cubic ZrNbMnFe intermetallic (space group F-43m) by PET-OMat-S (machine-learned potential) (remark: without LO-TO splitting) → top zone-centre optical mode 231 cm-1
rhombohedral KClF6 (space group R-3m), +1.6% equibiaxial strain in (11-20) by r2SCAN → ΔE vs. the undeformed cell 0.108 meV atom⁻¹, average of the two in-plane principal stresses (tension taken as positive) 0.648 GPa